Computed values

Pd4Cu(105) (I4/mmm) by the study of adsorption in HSE06 (starting from r2SCAN's structures) → H adsorption energy (HSE06) -0.63 eV, E_ads of CO (HSE06) -1.927 eV, difference in adsorption energy (H minus CO) at the HSE06 level 1.30 eV
SmAgO2 (R-3m), (01-12) surface by the study of adsorption in HSE06 (starting from r2SCAN's structures) → H adsorption energy (HSE06) 0.14 eV
AlTi4N3 MAX phase(10-10) by the study of adsorption in HSE06 (starting from r2SCAN's structures) → H adsorption energy (HSE06) -0.82 eV, N adsorption energy (HSE06) -1.91 eV, E_ads(H) − E_ads(N) (HSE06) 1.09 eV
Sr3Ga2O6 (C2/m), (001) surface by the study of adsorption in HSE06 (starting from r2SCAN's structures) (remark: at this coverage) → H adsorption energy (HSE06) 0.69 eV
LaNi6Si4(20-21) (P-6m2) by the study of adsorption in HSE06 (starting from r2SCAN's structures) → H adsorption energy (HSE06) -0.85 eV, E_ads of CO (HSE06) -1.849 eV, difference in adsorption energy (H minus CO) at the HSE06 level 0.99 eV
Ga2SiTe(110) (I-42d) by the study of adsorption in HSE06 (starting from r2SCAN's structures) → H adsorption energy (HSE06) -0.27 eV
In5As3S3 (Cm), (010) surface, slab: large by the study of adsorption in HSE06 (starting from r2SCAN's structures) → H adsorption energy (HSE06) 0.66 eV
RbSb2Se4(10-1) (P-1) by the study of adsorption in HSE06 (starting from r2SCAN+rVV10's structures) → H adsorption energy (HSE06) 0.76 eV
rock-salt ZrB(110) by the study of adsorption in HSE06 (starting from r2SCAN's structures) → H adsorption energy (HSE06) -1.251 eV
stannite CuZn2GaSe4(102) by the study of adsorption in HSE06 (starting from r2SCAN's structures) (remark: at this coverage) → H adsorption energy (HSE06) 0.72 eV
Rh5Ga2As(201) (Pbam) by the study of adsorption in HSE06 (starting from r2SCAN's structures) → H adsorption energy (HSE06) -0.82 eV, E_ads of CO (HSE06) -2.031 eV, difference in adsorption energy (H minus CO) at the HSE06 level 1.21 eV
LaCu2(10-11) (P6/mmm) by the study of adsorption in HSE06 (starting from r2SCAN's structures) → H adsorption energy (HSE06) -0.72 eV
Zr3NiC(011) (Cmcm) by the study of adsorption in HSE06 (starting from r2SCAN's structures) → H adsorption energy (HSE06) -1.25 eV, E_ads of OH (HSE06) -2.448 eV, difference in adsorption energy (H minus OH) at the HSE06 level 1.20 eV
AgIn2AsTe2(001) (I-4m2) by the study of adsorption in HSE06 (starting from r2SCAN+rVV10's structures) (remark: at this coverage) → H adsorption energy (HSE06) 1.76 eV
HfNbSn(001) (I4/mmm) by the study of adsorption in HSE06 (starting from r2SCAN's structures) → H adsorption energy (HSE06) 0.142 eV
NbS(10-10) (P-6m2) by the study of adsorption in HSE06 (starting from r2SCAN's structures) → H adsorption energy (HSE06) -0.80 eV
SmPdIn(11-21) (P-62m) by the study of adsorption in HSE06 (starting from r2SCAN's structures) (remark: on one of two sides that nearly tie) → H adsorption energy (HSE06) -0.59 eV, S adsorption energy (HSE06) -2.325 eV, E_ads(H) − E_ads(S) (HSE06) 1.74 eV
Ga2SiS(110) (I-42d) by the study of adsorption in HSE06 (starting from r2SCAN's structures) → H adsorption energy (HSE06) -0.20 eV
Nb3Mo3AlSn(10-11) (R3) by the study of adsorption in HSE06 (starting from r2SCAN's structures) → H adsorption energy (HSE06) -1.12 eV, N adsorption energy (HSE06) -2.34 eV, E_ads(H) − E_ads(N) (HSE06) 1.22 eV
Sc4N3(0001) (R-3m) by the study of adsorption in HSE06 (starting from r2SCAN's structures) → H adsorption energy (HSE06) -1.661 eV, E_ads of CO (HSE06) -2.97 eV, difference in adsorption energy (H minus CO) at the HSE06 level 1.31 eV
NbIrSi(210) (Pnma) by the study of adsorption in HSE06 (starting from r2SCAN's structures) → H adsorption energy (HSE06) -0.908 eV
Sr2Sb2O7(100) (Imma) by the study of adsorption in HSE06 (starting from r2SCAN's structures) → H adsorption energy (HSE06) -3.913 eV
cubic perovskite BaNbO3(100) (Pm-3m) by the study of adsorption in HSE06 (starting from r2SCAN's structures) → H adsorption energy (HSE06) -0.18 eV
In5SnSb3Te(03-1) (P1) by the study of adsorption in HSE06 (starting from r2SCAN's structures) (remark: on one of two sides that nearly tie) → H adsorption energy (HSE06) 0.42 eV
Cu2ZnGeSe2S2(010) (Pmn21) by the study of adsorption in HSE06 (starting from r2SCAN's structures) → H adsorption energy (HSE06) 1.15 eV
Pb5Nb3O12F(0001) (P63/m) by the study of adsorption in HSE06 (starting from r2SCAN's structures) → H adsorption energy (HSE06) 0.72 eV
CuBiSbAs(100) (P4/mmm) by the study of adsorption in HSE06 (starting from r2SCAN's structures) → H adsorption energy (HSE06) -0.03 eV
Mg3Nb6O11(0001) (P-3m1) by the study of adsorption in HSE06 (starting from r2SCAN's structures) → H adsorption energy (HSE06) -0.84 eV
In2Ga4O9 (P-3c1), (0001) surface by the study of adsorption in HSE06 (starting from r2SCAN's structures) → H adsorption energy (HSE06) 0.34 eV
ZrRhCu2(201) (Pmmn) by the study of adsorption in HSE06 (starting from r2SCAN's structures) → H adsorption energy (HSE06) -0.844 eV
DyRhBi (P-62m), (11-21) surface by the study of adsorption in HSE06 (starting from r2SCAN's structures) → H adsorption energy (HSE06) -0.63 eV
Sc6TeO12(0001) (R-3) by the study of adsorption in HSE06 (starting from r2SCAN's structures) → H adsorption energy (HSE06) 0.33 eV